{"formula": "LaNiSn", "sg": "P6̄2m, no. 189", "xc": "vdW-DF2", "average volume per atom [A^3/atom]": 24.6}